Simulation summary

| formula | theory | remark | standard deviation over sites at the top of the valence band of the effective correlation energy U [eV] |
|---|---|---|---|
| self-trapped holes (a peroxide at charge +2) in amorphous In-Ga oxide (In:Ga = 3:1) | HSE06 (relaxed in HSE06) | a learned potential made the glass; not checked against measurements, and a related check on crystals missed | 0.37 |
| peroxide center from intrinsic hole trapping (q = +2) in amorphous indium-gallium-zinc oxide with a metal atom ratio of 5:1:6 | HSE06 (relaxed in HSE06) | a learned potential made the glass; not checked against measurements, and a related check on crystals missed | 0.25 |